antiperovskite Ca₃SbN, temperature: 300, doping: 20 by r2SCAN with spin-orbit coupling → conductivity effective mass at an electron concentration of 10²⁰ cm⁻³ and 300 K 0.35 mₑ, power factor S²σ at optimal electron doping at room temperature for a relaxation time of 10 fs 5.3 μW/(cm K²), peak thermoelectric power factor (PF) for electrons along the most favorable axis at room temperature with a constant relaxation time of 10 fs 5.3 μW/(cm K²), conductivity effective mass at a hole concentration of 10²⁰ cm⁻³ and 300 K 0.37 mₑ, (S²σ)_max for hole doping (CRTA, τ = 10 fs, T = 300 K) 3.5 μW/(cm K²), peak thermoelectric power factor (PF) for holes along the most favourable axis at room temperature with a constant relaxation time of 10 fs 3.5 μW/(cm K²)
NiHfGe [Pnma, #62], temperature: 300, doping: 20 by r2SCAN with spin-orbit coupling → conductivity effective mass at an electron concentration of 10²⁰ cm⁻³ and 300 K 0.44 mₑ, conductivity effective mass at a hole concentration of 10²⁰ cm⁻³ and 300 K 0.50 mₑ
Rb3AuPb4 [Pmmn], temperature: 300, doping: 20 by r2SCAN with spin-orbit coupling → conductivity effective mass at an electron concentration of 10²⁰ cm⁻³ and 300 K 0.69 mₑ, power factor S²σ at optimal electron doping at room temperature for a relaxation time of 10 fs 8.4 μW/(cm K²), peak thermoelectric power factor (PF) for electrons along the most favorable axis at room temperature with a constant relaxation time of 10 fs 14.2 μW/(cm K²), conductivity effective mass at a hole concentration of 10²⁰ cm⁻³ and 300 K 1.04 mₑ, (S²σ)_max for hole doping (CRTA, τ = 10 fs, T = 300 K) 12.3 μW/(cm K²), peak thermoelectric power factor (PF) for holes along the most favourable axis at room temperature with a constant relaxation time of 10 fs 26.4 μW/(cm K²)
Ga₃Ru [P4₂/mnm, #136], temperature: 300, doping: 20 by r2SCAN with spin-orbit coupling → conductivity effective mass at an electron concentration of 10²⁰ cm⁻³ and 300 K 1.01 mₑ, power factor S²σ at optimal electron doping at room temperature for a relaxation time of 10 fs 13.6 μW/(cm K²), peak thermoelectric power factor (PF) for electrons along the most favorable axis at room temperature with a constant relaxation time of 10 fs 13.9 μW/(cm K²), conductivity effective mass at a hole concentration of 10²⁰ cm⁻³ and 300 K 0.41 mₑ, (S²σ)_max for hole doping (CRTA, τ = 10 fs, T = 300 K) 9.7 μW/(cm K²), peak thermoelectric power factor (PF) for holes along the most favourable axis at room temperature with a constant relaxation time of 10 fs 13.2 μW/(cm K²)
wurtzite-derived WZn₃N₄, temperature: 300, doping: 20 by r2SCAN with spin-orbit coupling → conductivity effective mass at an electron concentration of 10²⁰ cm⁻³ and 300 K 1.71 mₑ, power factor S²σ at optimal electron doping at room temperature for a relaxation time of 10 fs 17.2 μW/(cm K²), peak thermoelectric power factor (PF) for electrons along the most favorable axis at room temperature with a constant relaxation time of 10 fs 27.0 μW/(cm K²), conductivity effective mass at a hole concentration of 10²⁰ cm⁻³ and 300 K 1.65 mₑ, (S²σ)_max for hole doping (CRTA, τ = 10 fs, T = 300 K) 5.6 μW/(cm K²), peak thermoelectric power factor (PF) for holes along the most favourable axis at room temperature with a constant relaxation time of 10 fs 14.2 μW/(cm K²)
ZnCuAgSiTe₄ [I4̄, #82], temperature: 300, doping: 20 by r2SCAN with spin-orbit coupling → conductivity effective mass at an electron concentration of 10²⁰ cm⁻³ and 300 K 0.27 mₑ, power factor S²σ at optimal electron doping at room temperature for a relaxation time of 10 fs 5.1 μW/(cm K²), peak thermoelectric power factor (PF) for electrons along the most favorable axis at room temperature with a constant relaxation time of 10 fs 5.7 μW/(cm K²), conductivity effective mass at a hole concentration of 10²⁰ cm⁻³ and 300 K 0.57 mₑ, (S²σ)_max for hole doping (CRTA, τ = 10 fs, T = 300 K) 5.1 μW/(cm K²), peak thermoelectric power factor (PF) for holes along the most favourable axis at room temperature with a constant relaxation time of 10 fs 5.2 μW/(cm K²)
sulvanite (VCu₃S₄), temperature: 300, doping: 20 by r²SCAN → conductivity effective mass at an electron concentration of 10²⁰ cm⁻³ and 300 K 2.29 mₑ, n-type Fermi surface complexity factor Nv*K* at 10²⁰ cm⁻³ and 300 K 2.5, power factor S²σ at optimal electron doping at room temperature for a relaxation time of 10 fs 14.9 μW/(cm K²), peak thermoelectric power factor (PF) for electrons along the most favorable axis at room temperature with a constant relaxation time of 10 fs 14.9 μW/(cm K²), n-type power factor anisotropy at room temperature (best-axis peak over worst-axis value at the same doping) 1.0, conductivity effective mass at a hole concentration of 10²⁰ cm⁻³ and 300 K 0.89 mₑ
Ga2GeSe [I-42d], temperature: 300, doping: 20 by r2SCAN with spin-orbit coupling → conductivity effective mass at an electron concentration of 10²⁰ cm⁻³ and 300 K 0.17 mₑ, power factor S²σ at optimal electron doping at room temperature for a relaxation time of 10 fs 0.9 μW/(cm K²), peak thermoelectric power factor (PF) for electrons along the most favorable axis at room temperature with a constant relaxation time of 10 fs 0.9 μW/(cm K²), conductivity effective mass at a hole concentration of 10²⁰ cm⁻³ and 300 K 0.60 mₑ, (S²σ)_max for hole doping (CRTA, τ = 10 fs, T = 300 K) 14.5 μW/(cm K²), peak thermoelectric power factor (PF) for holes along the most favourable axis at room temperature with a constant relaxation time of 10 fs 15.1 μW/(cm K²)
K2CuVSe4 [Fddd], temperature: 300, doping: 20 by r2SCAN with spin-orbit coupling → conductivity effective mass at an electron concentration of 10²⁰ cm⁻³ and 300 K 2.89 mₑ, power factor S²σ at optimal electron doping at room temperature for a relaxation time of 10 fs 9.5 μW/(cm K²), peak thermoelectric power factor (PF) for electrons along the most favorable axis at room temperature with a constant relaxation time of 10 fs 17.0 μW/(cm K²), conductivity effective mass at a hole concentration of 10²⁰ cm⁻³ and 300 K 1.79 mₑ, (S²σ)_max for hole doping (CRTA, τ = 10 fs, T = 300 K) 11.5 μW/(cm K²), peak thermoelectric power factor (PF) for holes along the most favourable axis at room temperature with a constant relaxation time of 10 fs 31.0 μW/(cm K²)